A surface O atom (bonded to H and Si, and to Al of the adsorbate; 0.1 Å below the adsorbate-free surface's top heavy atom) beside the adsorbed product of the step O-H* + AlMe2(OiPr) → O-AlMe(OiPr)* + CH4 on low-cristobalite SiO2 (101) facet terminated by single silanols at 4.9/nm² (surface coverage 0.61 nm⁻²) was studied in r2SCAN ΔSCF on r2SCAN+rVV10 geometries (remark: its lab check passed, but had no case like this; the product may have lower forms), where its BE(O 1s) relative to E_vac of the surface prior to adsorption (single-line experimental calibration) equals 539.99 eV, its XPS chemical shift of O 1s from the substrate component equals 2.02 eV, its O 1s XPS shift due to initial-state effects, measured from the substrate's own peak equals 1.72 eV and its core-hole screening contribution to the O 1s BE shift relative to the substrate signal equals 0.30 eV.